At the r²SCAN-D4//ωB97X-D3(BJ) level, the product complex of the gas-phase abstraction Ru(CH2CHCH2)2(cod) + OH → Ru(cyclo[CH2CH2CHCHCH2CHCHCH])(CH2CHCH2)2 + H2O (doublet; cod: 1,5-cyclooctadiene) (remark: not checked against measurements) shows an enthalpy at 298 K relative to the separated reactants of -134.7 kJ/mol.
According to HISS, chlorine substituting for oxygen in amorphous gallium zinc oxide with Ga:Zn = 5:1 (mean over sites) (remark: a learned potential made the glass; not checked against measurements) has a reaction energy of filling the O vacancy (negative if favourable) (from ½Cl2, charge 0 when empty and +1 when filled, Fermi level at the conduction band minimum) of -0.17 eV.
At the HSE06 on r²SCAN+rVV10 geometries level, wurtzite-structure GaN with 4.17% of its cation sites occupied by Fe (stress-free, one quasi-random Ga46Fe2N48 cell, lowest unconstrained path found for polarization reversal in 48 formula units) shows a computed band gap (at the transition state) of 3.04 eV.
At the HSE06 ΔSCF on r²SCAN+rVV10 geometries level, an O atom (in a molecule with no bond to the surface; bonded to H and C; donating an H bond to O) of intact adsorbed 2,2,6,6-tetramethyl-3,5-heptanedione (enol) on NH2/NH-terminated β-Si3N4(0001) with 6.0 NH2 nm⁻² and 6.0 NH nm⁻² (coverage 0.67 per nm²) (remark: its lab check passed, but had no case like this) shows a core-level O 1s binding energy (from the vacuum level of the adsorbate-free surface, calibrated to one measured line) of 537.62 eV.
At the ωB97M-V/SMD//B3LYP-D4 level, Si-H bond cleavage in Si(SiH3)3-H (Si cluster model) by aqueous F⁻ (no further explicit waters, etchant at 1 mol/L, associative path) (remark: this method missed its lab check; the vibrations don't confirm a saddle; with so few waters the separated reactants lie too high, so the etchant seems too reactive) shows a Gibbs energy of the first transition state relative to the separated reactants (Si-F forms, 25 °C) of 6.6 kJ/mol.
According to r²SCAN on HSE06 geometries, Si on C's site next to Si on C's site in 4H-SiC (space group P63mc) (4H polytype, charge +1, spin 1/2, on the hexagonal site of C and the hexagonal site of C, about Cs symmetry, nucleus: Si with 4 C at 1.85 to 1.90 Å, 3.72 Å from the atom with the most spin, mean of 2 alike) has a net spin on the atom (in its Voronoi cell) of 0.005 electrons.
According to PBEsol, an ordered alloy with Be on 1 of 16 W sites in W (space group Im-3m) (neutral W15Be cell of symmetry Pm-3m, in tension along [100], other stresses relaxed) has a true tensile stress (at 1% tensile strain) of 3.76 GPa, a true tensile stress (at 2.5% tensile strain) of 8.90 GPa, a true tensile stress (at 5% tensile strain) of 16.1 GPa, a true tensile stress (at 7.5% tensile strain) of 21.3 GPa, a true tensile stress (at 10% tensile strain) of 24.1 GPa and a true tensile stress (at 12.5% tensile strain) of 25.1 GPa.
At the r²SCAN-D4//ωB97X-D3(BJ) level, the gas-phase ion-pair formation e⁻ + Zr(tBu)(OMe)3 → Zr(OMe)3⁺ + tBu⁻ + e⁻ (remark: not checked against measurements) shows a thermochemical threshold energy at 0 K of 8.42 eV.